Calculated properties

Formula	Symmetry	Case	Theory	Remark	Result
AgF5Fr	C2/m	-	HSE06	doubtful: the k-points may have missed a band edge, or a crossing of bands	DOS within ~0.4 eV of E_F 0.042 states/eV per atom
TaTi5C4Si2	P-3m1	V substituting for Ti (site 1 of 3), 1 in 20	r2SCAN+SOC	-	DOS within ~0.4 eV of E_F 0.321 states/eV per atom
Hf6In2Ru	P-62m	neutral Ru antisite on the Hf site (14-fold site), periodic cell with 27 atoms	r2SCAN	-	DOS within ~0.4 eV of E_F 0.767 states/eV per atom
CoRu5Ta2	P4/mmm	-	LDA	-	DOS within ~0.4 eV of E_F 1.158 states/eV per atom
Al6Mn	Cmcm	As on the Mn site, sublattice concentration 1/4	optPBE-vdW	-	DOS within ~0.4 eV of E_F 0.419 states/eV per atom
CoCu10Ru	Cm	-	PBEsol	-	DOS within ~0.4 eV of E_F 0.652 states/eV per atom; spin polarisation near the Fermi level -17.49 %; G_Hill 61.79 GPa; modulus of elasticity (Hill average) 166.4 GPa; largest normal-mode wavenumber at the simulation cell's Brillouin-zone center 277.9 cm^-1; maximum atom-resolved spin moment 1.415 μB
La3S8Y5	R-3m	neutral Y-site vacancy (site 2 of 3), periodic cell with 32 atoms	HSE06	-	DOS within ~0.4 eV of E_F 0.349 states/eV per atom
AgAu3In3Pd2	P-62m	-	r2SCAN	-	DOS within ~0.4 eV of E_F 0.335 states/eV per atom